Simulation summary

Crystal	Symmetry	System	Functional	Remark	Result
reaction Co(CH3NC(CH3)NCH2)(Me-amd)* → Co(Me-amd)* + CH3NC(CH3)NCH2* on Co(0001)	-	Me-amd: N,N'-dimethylacetamidinate	RPBE//rev-vdW-DF2	this method puts whole depositions too far uphill	ΔE$_{rxn}$ (species adsorbed separately) -0.83 eV
cleavage of the Si-N bond in Si(OH)$_{3}$-N(SiH$_{3}$)$_{2}$ (Si3N4 cluster model) by aqueous HF in the presence of acetic acid	-	1 M pre-complexed etchant, +3 explicit H2O, associative route	r²SCAN-D4/SMD//B3LYP-D4	this method missed its lab check	ΔG of the product complex vs. separated reactants (25 °C) -33.0 kJ mol⁻¹
D019 CdMg$_{3}$	-	at the r2SCAN equilibrium geometry	r²SCAN + spin-orbit coupling	-	Sharvin conductance per unit area through the (0001) plane 0.471 ×10¹⁵ S/m²; Sharvin conductance per unit area through the (10-10) plane 0.515 ×10¹⁵ S/m²; Sharvin conductance per unit area through the (11-20) plane 0.531 ×10¹⁵ S/m²; Sharvin conductance per unit area through the (10-11) plane 0.519 ×10¹⁵ S/m²
glassy InGaZnO$_{4}$	-	O atom (of those within 4 Å) whose 1s level changes most at an O vacancy (charge +2)	r²SCAN with a full core hole	such values missed their lab check; a learned potential made the glass; some sites include a lasting rearrangement of the glass	shift in the O K-edge absorption threshold from that of the same atom with no defect, average of the 3 sites with bonds to 2 gallium and 2 zinc atoms -0.25 eV; shift in the O K-edge absorption threshold from that of the same atom with no defect, average of the 4 sites with bonds to 2 indium and 1 gallium atoms -0.39 eV; shift of the onset of the O K-edge absorption (relative to the same atom without the defect, mean over the 9 sites where it's bonded to 2 In, 1 Ga and 1 Zn) 0.04 eV; shift in the O K-edge absorption threshold from that of the same atom with no defect, average of the 6 sites with bonds to 3 indium and 1 gallium atoms 0.02 eV; shift in the O K-edge absorption threshold from that of the same atom with no defect, average of the 4 sites with bonds to 3 indium and 1 zinc atoms -0.26 eV; shift in the O K-edge absorption threshold from that of the same atom with no defect, average of the 6 sites with bonds to 1 indium and 2 gallium atoms 0.17 eV
zircon-type hafnium silicate	-	B replacing Si, charge 0, spin 1/2, about Cs symmetry, nucleus: Hf with 8 O at 2.11 to 2.33 Å, 3.94 Å from the atom with the most spin	DFT-HSE06	the isotropic part lacks core polarization	principal component of A(¹⁷⁷Hf) with the smallest absolute value -2.39 MHz; ¹⁷⁷Hf principal hyperfine coupling constant (middle by magnitude) -2.99 MHz; largest-magnitude principal value of the ¹⁷⁷Hf hyperfine tensor -3.09 MHz
CrB-type niobium monoboride	Cmcm	r2SCAN cell and atomic positions, with b > a > c	DFT-PBEsol	-	Sharvin conductance per unit area through the (111) plane 0.513 ×10¹⁵ S/m²
the reaction SiF4* → SiF3* + F* on Si-terminated hexagonal MoSi2(10-11)	-	-	optB88-vdW//rev-vdW-DF2	the same calculation in rev-vdW-DF2 missed its lab check	barrier height from the adsorbed reactant to the transition state 1.00 eV; apparent activation barrier, referenced to the gas-phase reactant 0.70 eV
methylated amorphous SiO$_{2}$ as a model for SiOCH, with 2.8 Si–CH$_{3}$ nm⁻² and 1.4 OH nm⁻²	-	reaction [C4H9O3P]H* + MoCl5 → [C4H9O3P]MoCl4* + HCl at a full inhibitor layer of butylphosphonic acid (bound by BuPO3H2 + OH* → PC4H10O3* + H2O; 0.7 per nm²), 1.45 nm² supercell	optB88-vdW//r²SCAN+rVV10	not checked against measurements; one patch of a glass that a learned potential made; the slab may have a lower form	transition-state energy relative to the separated reactants -0.62 eV; activation barrier from the adsorbed state 0.82 eV
amorphous InZnO_x (In/Zn = 1/1)	-	O atom (bonded to 3 In and 1 Zn; 3.37 Å from the defect) at an O vacancy holding one H (charge +1; as H on metal; the missing O was bonded to 4 In; nearest metals In at 2.1 Å, In at 2.2 Å, In at 2.8 Å, Zn at 3.2 Å and In at 3.2 Å)	DFT-r2SCAN	not checked against measurements; a learned potential made the glass; includes a lasting rearrangement of the glass; without the cell's charged background, about 0.2 eV higher per unit of positive charge; with the core hole its sign may differ	initial-state ΔBE(O 1s) vs. the O mean in the defect-free film 0.10 eV; defect-induced initial-state shift in the O 1s binding energy of the same atom -0.19 eV
gas-phase reaction AlCpCl2 → AlCpCl + Cl	-	-	r²SCAN-D4//PBE0-D3(BJ)	not checked against measurements	reaction enthalpy at 298 K 463.8 kJ mol⁻¹
freestanding HfO$_{2}$ membrane with (100) faces and 6 cation layers, derived from the monoclinic P21/c polymorph	-	1 O removed per 27 Å² of each surface, with 2 Cl added in place of each	r²SCAN+rVV10	not checked against measurements	mean d(cation–Cl) for 1-coordinate Cl at the surface 2.36 angstrom; average Bader charge of surface Cl bonded to 1 cation -0.62 e; mean bond length of surface chlorine with 2 cation neighbours 2.53 angstrom; ⟨q$_{Bader}$⟩ of surface Cl_2c -0.65 e; mean bond length of surface oxygen with 2 cation neighbours 1.93 angstrom; ⟨q$_{Bader}$⟩ of surface O_2c -1.20 e
sinoite (disilicon dinitride oxide)	-	H–vacancy defect pair ($\mathrm{H_{i}}$–$\mathrm{Vac_{Si}}$), charge -3, C1 symmetry, local vibrational mode: the only one, mainly a stretch of O-H	DFT-r2SCAN	rough, as the stretch pulls hard on its neighbours	change in harmonic wavenumber upon deuteration at the defect's H site -845.5 cm⁻¹; harmonic isotopic frequency ratio ω_H/ω$_{D}$ (D substituted for the H atom of the defect) 1.368; Δω$_{harm}$ (¹⁶O → ¹⁸O at an O site 1.00 Å from the defect H) -11.2 cm⁻¹
delta-yttrium dihydride	-	at the r2SCAN equilibrium geometry	DFT-r2SCAN	-	Sharvin conductance per unit area through the (001) plane 0.457 ×10¹⁵ S/m²; Sharvin conductance per unit area through the (110) plane 0.493 ×10¹⁵ S/m²; Sharvin conductance per unit area through the (111) plane 0.524 ×10¹⁵ S/m²
clean W(110)	-	reaction SiMe(NMe2)3 → SiMe(NMe2)2* + NMe2* (SiMe(NMe2)3 = tris(dimethylamino)(methyl)silane), 10 Pa gas pressure, 1.13 nm² cell	transition-state theory on r²SCAN+rVV10	this method missed its lab check on sticking probabilities	log10 of the attempt frequency for reaction from the adsorbed state in s⁻¹ at 250 °C 12.4; log10 k$_{fwd}$ (k$_{fwd}$ in s⁻¹, adsorbed reactant) at 250 °C 12.5; log10(k$_{rev}$/s⁻¹) at 250 °C -5.9; log10 of the probability of reaction per gas-surface collision at 250 °C 0.0
reactant complex (RC) for AlCl3 + (CH3)2NNH2 → Al(CH3N(CH3)NH)Cl2 + HCl (protolysis, gas phase)	-	singlet	ωB97X-D3(BJ)	-	H–Cl distance (bond formed in the reaction) 2.77 angstrom; H-Cl MBO (bond formed on reaction) 0.03
the aqueous equilibrium [GeF(OH)3(H2O)] ⇌ [GeF(OH)4]⁻ + H⁺	-	-	PBE0-D3(BJ)/SMD//B3LYP-D4 with no outer waters and a literature proton hydration energy	the same calculation in ωB97M-V/SMD missed its lab check; the method's mean absolute error on like measurements is 4.1 log units	pK_a at 25 °C 5.4
AuLi$_{3}$	Fm-3m	at the r2SCAN equilibrium geometry	LAK	the lattice has imaginary phonons at 295 K in one or more functionals	resistivity–mean free path product, constant-λ approximation 12.4 ×10⁻¹⁶ Ω m²
2H-phase WSe$_{2}$ (P63/mmc) with 4.17% Nb-for-W substitution (dopant concentration 6.7×10²⁰ cm⁻³)	-	layered bulk crystal, periodic neutral dopants, pristine r2SCAN+rVV10 cell, no SOC	HSE06 on r²SCAN+rVV10 geometries	not checked against measurements	free-hole-to-acceptor ratio p/N$_{A}$ 1; calculated energy gap of the pure host crystal 1.497 eV
gaseous CH3CO	-	name: acetyl radical	binary-encounter-Bethe (BEB) theory on Hartree-Fock orbitals with an ωB97M-V threshold	not checked against measurements	total electron-impact ionization cross section Q$_{ion}$(70 eV) 5.59 Å²; total electron-impact ionization cross section Q$_{ion}$(100 eV) 5.64 Å²; total electron-impact ionization cross section Q$_{ion}$(200 eV) 4.69 Å²; total electron-impact ionization cross section Q$_{ion}$(500 eV) 2.86 Å²; total electron-impact ionization cross section Q$_{ion}$(1000 eV) 1.76 Å²
aqueous-phase scission by HF$_{2}$⁻ of the Si–O linkage in the Si(OH)$_{3}$–OB(OH)$_{3}$⁻ cluster representing borosilicate glass	-	associative pathway, 3 additional explicit waters, etchant concentration 1 mol/L	ωB97M-V/C-PCM//B3LYP-D4	this method missed its lab check; continuum solvation is poor at so high a charge	G(reactant complex) − G(separated reactants) at 25 °C 6.3 kJ mol⁻¹; Gibbs free energy of the first transition state (Si-F bond formation) relative to the separated reactants at 25 °C 55.4 kJ mol⁻¹; free energy of the adduct intermediate relative to the isolated reactants at 25 °C 47.9 kJ mol⁻¹; Gibbs free energy of TS2 (Si–O bond cleavage with 2 H transfers) relative to the separated reactants at 25 °C 57.4 kJ mol⁻¹; ΔG of the product complex vs. separated reactants (25 °C) 0.7 kJ mol⁻¹
polar orthorhombic (Pca21) Hf0.5Zr0.5O2 with In on 18.8% of the cation sites and compensating vacancies on 4.69% of the O sites	-	stress-free, one quasi-random Hf13Zr13In6O61 cell	DFT-PBEsol	not checked against measurements; the polar phase is strongly distorted; a more distorted form of the stress-free polar phase is lower	bulk modulus (Voigt–Reuss–Hill average) 198 GPa; arithmetic mean of the Voigt and Reuss shear moduli 80 GPa
adatom of Se on the Se face on free-standing monolayer MoSSe (Janus 2H)	-	-	DFT-HSE06	not checked against measurements	ΔH$_{f}$ (neutral, Δμ_Se = 0, bulk Se reference) 1.34 eV
the reaction Al(CH3)* → Al* + CH3* on Ru(10-15)	-	-	r²SCAN+rVV10//rev-vdW-DF2	this method puts whole depositions too far uphill	ΔE$_{rxn}$ (species adsorbed separately) -0.42 eV
O⁻ formation via the gas-phase ion-pair process PbO + e → O⁻ + Pb⁺ + e	-	-	ωB97M-V//ωB97X-D3(BJ)	not checked against measurements; unsure, as CCSD(T) disagrees	thermodynamic threshold (T = 0 K) 9.32 eV
gaseous MoF4(OH)	-	name: tetrafluoro(hydroxo)molybdenum	binary-encounter-Bethe (BEB) theory on Hartree-Fock orbitals with an ωB97M-V threshold	not checked against measurements; Hartree-Fock's electronic state may differ from DFT's	rate coefficient for ionization by electron impact (Maxwell–Boltzmann distribution, k_BT_e = 2 eV) 3.4e-17 m³/s; rate coefficient for ionization by electron impact (Maxwell–Boltzmann distribution, k_BT_e = 3 eV) 3.7e-16 m³/s; rate coefficient for ionization by electron impact (Maxwell–Boltzmann distribution, k_BT_e = 5 eV) 3.9e-15 m³/s; rate coefficient for ionization by electron impact (Maxwell–Boltzmann distribution, k_BT_e = 10 eV) 3.2e-14 m³/s
beryllium interstitial in hydrogenated SiCN glass, 39 at.% hydrogen	-	charge +2, Fermi level at the gap centre, ⟨lowest-energy site⟩ averaged over the simulation cells	r²SCAN+rVV10 on r²SCAN geometries	not checked against measurements; the glass is a bond-switching model; the glass settled further in some cells	E$_{sol}$ vs. bulk Be 1.89 eV; dissolution energy with respect to a free Be atom -2.00 eV
RuCl adsorbed on C-precovered (5.6 nm⁻²) Al-terminated RuAl(100)	-	surface cell area 1.07 nm²	rev-vdW-DF2	the surface itself rearranges; the layer rearranges into a higher form than its reference, and a lower one may exist	Bader net charge Q$_{ads}$ -1.40 e; work-function difference between the surface with and without the adsorbate 0.18 eV; highest adsorbate normal-mode frequency (harmonic approximation) 290 cm⁻¹
a-SiCN:H (39 at.% H, Si$_{36}$N$_{22}$C$_{28}$H$_{54}$)	-	reaction Si-CH3 + CH3OH → Si-OCH3 + CH4 of one molecule with one Si-CH3 bond, a single typical 1.87 Å bond between the attacked Si (bound to 1 N, 3 C) and the leaving C (bound to 3 H, 1 Si, angles to the bond 111°, 111°, 112°)	transition-state theory on r²SCAN+rVV10	not checked against measurements; the glass is a bond-switching model; no tunnelling or back reaction	pre-exponential factor including the ZPE term at 25 °C (log10 of the value in s⁻¹) 15.0; log₁₀ of the elementary-step rate constant in s⁻¹ once the molecule has reached the bond, at 400 °C -4.3; log10 of the reaction rate per bond in s⁻¹ at 400 °C, in equilibrium with the gas at 1 bar -8.6; pre-exponential factor including the ZPE term at 400 °C (log10 of the value in s⁻¹) 13.7; log₁₀ of the elementary-step rate constant in s⁻¹ once the molecule has reached the bond, at 900 °C 3.0; log10 of the reaction rate per bond in s⁻¹ at 900 °C, in equilibrium with the gas at 1 bar -2.8
gas-phase dissociative electron attachment e⁻ + GaHMeCl → GaHMe⁻ + Cl	-	-	B2GP-PLYP-D3(BJ)//ωB97X-D3(BJ)	not checked against measurements	thermodynamic threshold (T = 0 K) 3.68 eV
wurtzite AlN with 16.7% Zn and 16.7% Hf on the cation sublattice	-	(0001) film, in-plane biaxial strain 0%, a single quasi-random Al$_{32}$Zn$_{8}$Hf$_{8}$N$_{48}$ configuration	r²SCAN+rVV10	this method missed its lab check	kt² 12.8 %
O impurity in a Σ7 [-111](321) symmetric tilt boundary of BCC Mo	-	interstitial occupancy, solute areal density of 2.69×10¹⁴ cm⁻²	DFT-r2SCAN	-	minimum O-Mo distance 2.08 angstrom; net atomic charge of the O solute from Bader analysis -1.23 e; normal expansion relative to the clean grain boundary 0.12 angstrom
a parallel bilayer of WS2 sliding from AbA BcB to AbA CaC stacking	-	under a vertical pressure of 4 GPa, sites lettered from the bottom, anions in capitals	rev-vdW-DF2	not checked against measurements; sensitive to the choice of valence shells	line energy of a shear domain wall in the Frenkel-Kontorova model 1.552 eV/nm; FK-model line energy of a tensile stacking boundary 2.466 eV/nm; tensile domain-wall width w from the Frenkel-Kontorova (FK) model 4.23 nm